First-principles data

formula, symmetry, method, resistivity at 300 K [μΩ cm]
W₃Zn, Pm3̄n, PBEsol, 56